Computed values

## (101) surface of α-cristobalite SiO₂ with a single-silanol density of 4.9 nm⁻², etch step (*O)HfF3 + HCl(g) → *OH + HfClF3(g) (HCl breaking the last Hf-O back bond; once the site has reacted with 2 HF; Hf in place of the reacting Si atom; the site also has a dative bond to *OH), periodic slab with a lateral area of 1.63 nm²
r²SCAN+rVV10 results
remark: the reference surface relaxed to a lower form
E_HOMO − E_vac of the slab before reaction: -8.51 eV
E_LUMO (slab, before reaction, vs. vacuum): -1.92 eV
vacuum-aligned highest occupied level of the product slab, free of gaseous products: -8.14 eV
slab LUMO energy vs. vacuum after reaction, with any gas-phase product removed: -1.57 eV